Formula & Space group & Case & Method & Remark & Surface energy [J/m²] \\
\hline
(311) cubic TaW surface & Fd-3m & 7.7 Å film & PET-OMat-S (machine-learned potential) & - & 3.20 \\
Ag7Al3 & P-1 & (001) surface, 14.0 Å film & DFT-r2SCAN & doubtful: it includes the strain energy of another functional's geometry & 1.20 \\
(110) tetragonal Sc5MnCu4 surface & P4/mmm & 9.0 Å film & DFT-PBEsol & - & 1.37 \\
(100) orthorhombic Y3GeC surface & Cmcm & 5.5 Å film & DFT-PBEsol & doubtful: the cells may differ in a second way, such as a distortion that only some of them made, so their differences needn't come from the stated change & 1.43 \\
(100) orthorhombic ordered Si1.5Ge0.5C surface & Pmn21 & 9.3 Å film & PET-OMat-S (machine-learned potential) & - & 1.37 \\
(110) monoclinic Mg3ZnAl surface & C2/m & 8.3 Å film & DFT-r2SCAN & - & 0.80 \\
(101) tetragonal HfTa5Mo4 surface & P4/mmm & 6.3 Å film & MACE-MPA-0 (machine-learned potential) & - & 2.86 \\
BaPdIn & P213 & (001) surface, 10.7 Å film & DFT-HSE06 & doubtful: it includes the strain energy of another functional's geometry & 0.63 \\